| Crystal | Space group | Functional | Hole mass (harmonic mean over directions) [m_e] |
|---|---|---|---|
| YAlSbAsO$_8$ | #119 | GGA-PBEsol | 1.651 |